Computed values

## Ba$_{2}$O$_{6}$PbSn (Fm$\bar{3}$m, cubic)
DFT (r2SCAN) results
highest phonon frequency at q = 0 for the cell used in the calculation: 718.5 cm^-1

## AgO$_{3}$Ta (R$\bar{3}$c, rhombohedral)
DFT-PBEsol results
highest phonon frequency at q = 0 for the cell used in the calculation: 901.0 cm^-1

## 2H-Ag
PET-OMAD-S (machine-learned potential) results
highest phonon frequency at q = 0 for the cell used in the calculation: 171.4 cm^-1

## LiPdSc$_{2}$ (Immm, orthorhombic)
SevenNet-0 (machine-learned potential) results
highest phonon frequency at q = 0 for the cell used in the calculation: 287.6 cm^-1

## CsH$_{4}$Pt$_{2}$Rb$_{3}$ (Amm2, orthorhombic)
hybrid DFT (HSE06) results
highest phonon frequency at q = 0 for the cell used in the calculation: 1972 cm^-1

## CsVOBrCl3 (P1)
DFT (r2SCAN) results
highest phonon frequency at q = 0 for the cell used in the calculation: 1064 cm^-1
ΔH$_{mix}$ relative to CsVOCl$_{4}$ (C2) and CsVOBr$_{4}$ (C2): 1.977 meV/atom

## Sc$_{4}$Si$_{3}$ (I$\bar{4}$3d, cubic)
DFT-PBEsol results
highest phonon frequency at q = 0 for the cell used in the calculation: 339.6 cm^-1
ν$_{VRH}$: 0.244
polycrystalline longitudinal elastic wave velocity v$_{l}$: 7.107 km s⁻¹
transverse wave speed c$_{T}$ in a polycrystalline solid: 4.135 km s⁻¹
Debye temperature derived from elastic moduli: 512.2 K

## S$_{8}$SnTi$_{2}$Zr (Cm, monoclinic)
r2SCAN+D3(BJ) results
highest phonon frequency at q = 0 for the cell used in the calculation: 379.6 cm^-1